First-principles data

According to r2SCAN, orthorhombic NaBiCu2O4 (Cmcm) has a largest altermagnetic band splitting of 0.13 eV, a mean altermagnetic band splitting of 0.020 eV and an energy of the lowest non-altermagnetic order relative to the lowest altermagnetic order of 3.0 meV per magnetic atom.